Calculated properties

formula & symmetry & functional & remark & DOS within ~0.4 eV of E$_F$ [states/eV per atom] \\
\hline
orthorhombic TaNbCS & Imm2, #44 & DFT-PBEsol & doubtful: the average over energy may be far from the value at the Fermi level itself, and can even change the other way & 0.185 \\